KGaSiS4 (I-4) / HSE06 / formation energy: -0.95 eV/atom
TiC (Cmmm) / LDA / formation energy: -0.13 eV/atom [measured: TiC (Fm-3m): formation enthalpy = -184.5 kJ/mol, or -0.9561 eV/atom (298 K)]
Ti<sub>2</sub>Co<sub>4</sub>Al<sub>3</sub> intermetallic (P-3m1, #164) / LDA (remark: doubtful) / formation energy: -0.59 eV/atom
K<sub>3</sub>SF (Pm-3m, #221) / RPA@r²SCAN / formation energy: -1.91 eV/atom
rubidium potassium sodium antimonide RbKNaSb (P-3m1, #164) / PET-MAD-S 1.6+D3(BJ) (machine-learned potential) / formation energy: -0.59 eV/atom
V<sub>4</sub>WC<sub>4</sub>P (R-3m, #166) / HSE06 / formation energy: -0.42 eV/atom
cesium gold sulfide CsAuS (Cmcm, #63) / PBEsol / formation energy: -0.77 eV/atom
Ir<sub>2</sub>TiGa intermetallic (Fm-3m, #225) / RPA@r²SCAN (remark: doubtful: it includes the strain energy of another functional's geometry) / formation energy: -0.71 eV/atom
chromium germanide Cr<sub>3</sub>Ge (Fm-3m, #225) / WC (remark: doubtful) / formation energy: 0.03 eV/atom
platinum iridium germanide PtIr<sub>3</sub>Ge<sub>2</sub> (P-6m2, #187) / N12 / formation energy: -0.18 eV/atom
Hf<sub>5</sub>Mn<sub>4</sub>Fe intermetallic (P4/mmm, #123) / PBEsol / formation energy: -0.21 eV/atom
silver thiogallate (R-3m, #166) / PBEsol / formation energy: -0.39 eV/atom [measured: AgGaS2 (I-42d): formation enthalpy = -302.8 kJ/mol (298 K, EMF)]
Li<sub>3</sub>NbS<sub>3</sub>Se (R3m, #160) / PET-OMat-S (machine-learned potential) / formation energy: -1.12 eV/atom
CoCu<sub>2</sub>In<sub>4</sub> intermetallic (R-3m, #166) / PBEsol / formation energy: 0.22 eV/atom
rubidium lithium rhodium fluoride Rb<sub>2</sub>LiRhF<sub>6</sub> (Fm-3m, #225) / r2SCAN / formation energy: -2.68 eV/atom
BaVO<sub>2</sub>H (P4/mmm, #123) / LAK (remark: doubtful: it includes the strain energy of another functional's geometry) / formation energy: -2.30 eV/atom